Simulation summary

Formula, Symmetry, Theory, PBEsol temperature derivative of pressure at constant volume and 300 K [MPa/K]
AlSiS4, No. 12, PBEsol, 0.67